Simulation summary

BrClHNa(010) slab in Cm, 8.8 Å slab; PBEsol+D3(BJ) (remark: doubtful: it includes the strain energy of another functional's geometry); surface energy per unit area 0.27 J m⁻²